Calculated properties

Formula; Space group; Case; Theory; Remark; Result
trigonal NbWSe3Te; P3m1; Sb_Te defect (site 2 of 2), 1 out of 6; rVV10; -; substitutional energy 1.10 eV
Ta5NbW6; Immm; (001) surface, 6.8 Å film; PBEsol; -; electron work function 4.87 eV
cubic NbNi3Se4; P-43m; -; r2SCAN; -; cell length a 5.518 Å
monoclinic SrB2S4; Cc; -; HSE06; -; "cell length a 6.546 Å; b lattice parameter 15.33 Å; c-axis lattice parameter 6.000 Å"
triclinic WMo4Al; P-1; -; r2SCAN; -; atomic volume 15.5 A^3/atom
rhombohedral CuSbF6; R-3; F_i^× defect, 32-atom host supercell; r2SCAN; -; largest host-atom relaxation distance 0.564 Å
monoclinic Ba2CN2I2; C2/m; -; PET-OMAD-S (machine-learned potential); -; lowest zone-center optical phonon frequency (negative if imaginary) 55.31 cm-1
Ti3Nb2C4; C2/m; (001) surface, 13.1 Å film; PBEsol; -; γ_surf 2.63 J/m2
trigonal Ni2H; P-3m1; C_i^× defect, in the nickel-rich limit, using a cell of 27 atoms; r2SCAN; -; ΔE_f 0.27 eV
monoclinic TaMo7N8; Cm; -; GAM; -; near-Fermi-level density of states (DOS, window half-width ≈ 0.4 eV) 0.417 states/eV per atom
tetragonal IrNi2; I4/mmm; Pt_Ni defect, 1 out of 18; PBEsol; -; near-Fermi-level density of states (DOS, window half-width ≈ 0.4 eV) 1.670 states/eV per atom
rhombohedral CaTiSb2; R-3m; Zr_Ti defect, 1 out of 7; PBEsol; -; substitutional energy -0.56 eV
orthorhombic BeZnSe2; Pmn21; (010) surface plane, 7.6 Å slab; r2SCAN+rVV10; doubtful: it includes the strain energy of another functional's geometry; γ_surf 0.60 J/m2
beta-HfMo2O8; -; Bi_Hf defect, 1 out of 4; r2SCAN; -; "calculated widest DOS gap near the Fermi level E_F 2.117 eV; calculated occupied-unoccupied gap 0.184 eV"
tetragonal BaMnRhP2; I-4m2; -; HSE06; -; near-Fermi-level density of states (DOS, window half-width ≈ 0.4 eV) 0.352 states/eV per atom
shortite Na2Ca2C3O9; -; Ge_C defect (site 1 of 2), 1 out of 6; PET-OMat-S (machine-learned potential); -; substitutional energy 1.55 eV
monoclinic Mg4W3TeO16; C2; -; BEEF-vdW; doubtful: it includes the strain energy of another functional's geometry; formation energy referenced to the P2/c phases of MgWO4 and MgTeO4 -5.857 meV atom⁻¹
monoclinic Ba2Hf2ZrO8; C2/m; -; MACE-MPA-0 (machine-learned potential); -; "v_t (polycrystal) 2.432 km/s; Θ_D (elastic) 316.2 K"
tetragonal Sr2CaAg2; P4/mbm; Ag_Ca^× defect, relative to the pure elements, supercell of 30 atoms; AM05; doubtful: it includes the strain energy of another functional's geometry; ΔE_f 0.55 eV
orthorhombic Ti3GaC; Cmmm; Va_C^× defect, 30-atom host supercell; r2SCAN; -; "mean outward displacement of first-shell atoms from the defect site -0.036 Å; largest host-atom relaxation distance 0.119 Å"
hexagonal LaCu3; P63/mmc; -; BEEF-vdW; -; near-Fermi-level density of states (DOS, window half-width ≈ 0.4 eV) 0.574 states/eV per atom
orthorhombic ScAlGe; Cmcm; (100) surface plane, 7.9 Å slab; HSE06; -; electron work function 3.82 eV
orthorhombic LiNd2O3H; Immm; -; HSE06; -; net spin moment 0.86 μB per atom
rhombohedral BaIrRhCu; R3m; Cu_i^× defect, relative to the pure elements, supercell of 32 atoms; PBEsol; doubtful; ΔE_f 1.00 eV
rhombohedral CsGdS2; R-3m; -; PBEsol; -; largest local spin magnetic moment μ_spin 6.928 Bohr magnetons
Pu4SO3F4; I-42m; -; HSE06; doubtful: it includes the strain energy of another functional's geometry; formation energy referenced to the P4/nmm phases of PuOF and PuSF 61.54 meV atom⁻¹
hexagonal Y2Pt3Cu; P63/mmc; (10-10) surface plane, 9.4 Å slab; r2SCAN; -; γ_surf 1.67 J/m2
monoclinic Hg2Zn2S3Te; Pm; Sb_S defect (site 3 of 6), 1 out of 12; HSE06; -; "calculated widest DOS gap near the Fermi level E_F 0.222 eV; calculated occupied-unoccupied gap 0.000 eV"
LaCu2Au; Cmcm; -; r2SCAN+SOC; -; ΔH_f -0.35 eV/atom
KGeTe3; P-1; (001) surface, 13.0 Å film; r2SCAN+rVV10; -; ionization potential 3.85 eV
cubic BaCaY4O8; F-43m; -; PBEsol; -; "m_h* (harmonic average over directions) 1.737 m0; polycrystalline shear modulus in the Voigt-Reuss-Hill approximation 39.35 GPa; aggregate Young's modulus Y (VRH) 106.0 GPa; maximum zone-centre vibrational frequency of the computational cell 571.5 cm-1; formation energy referenced to the Fd-3m phases of BaY2O4 and CaY2O4 9.900 meV atom⁻¹; VRH Poisson's ratio 0.347"
AuSn4; -; (010) film, about 12 Å thick, with In for the outermost Sn; LDA; doubtful; electron work function 4.18 eV